Simulation summary

Boltzmann equation in r²SCAN+U run on CuBe2AlO4 (P-3m1, #164), temperature: 300, grain: 20 finished: orientation-averaged phonon thermal conductivity at room temperature from r²SCAN+U Boltzmann transport calculations = 85.42 W m⁻¹ K⁻¹, minimum over directions of the lattice thermal conductivity κl at room temperature from Boltzmann transport using r2SCAN with a Hubbard U correction = 54.82 W m⁻¹ K⁻¹, lattice thermal conductivity anisotropy κ_max/κ_min at room temperature (r2SCAN+U, BTE) = 1.84, mean relative phonon linewidth at room temperature (BTE, r2SCAN+U) = 0.82 %, coherence fraction κC/κL at room temperature (r2SCAN+U, BTE) = 0.36 %, κl,avg at room temperature and grain size d = 20 nm from r²SCAN+U = 22.5 W m⁻¹ K⁻¹
Meep, on r²SCAN run on WFe2B2 (P4/mbm, #127) finished: contrast of the reticle's dense line/space pattern = 95.9 %, mask-induced best-focus difference between two pitches = 5.9 nm